DFT results

According to rev-vdW-DF2//r2SCAN+rVV10, MoCl5 adsorbed on AlN(0001) fully covered by NH₂ and NH₃ in a 3:1 ratio, one per top Al site (1.00 nm² of surface per supercell) (remark: not checked against measurements; includes a surface proton's move; the polar slab has an unscreened field) has a molecular adsorption energy (negative if bound) of -1.12 eV.
At the r2SCAN+rVV10 level, the reaction Ru(chd)(CO)2* + H2 → Ru(chd)(CO)2(H2) (which leaves the surface) on methylated amorphous SiO2 (a model of SiOCH), with 2.8 Si-CH3 and 1.4 OH per nm², carrying the product of Ru(chd)(CO)3 → Ru(chd)(CO)2* + CO (1.45 nm² of surface per supercell) (remark: one patch of a glass that a learned potential made; the slab may have a lower form) shows a Ru-H distance at the transition state (a bond that the reaction forms) of 2.75 Å, a Ru-O distance at the transition state (a bond that the reaction breaks) of 3.09 Å, a lower bound on the transition state's imaginary frequency of 70 cm-1 and a zero-point correction to the transition-state energy (relative to the separated reactants) of 0.04 eV.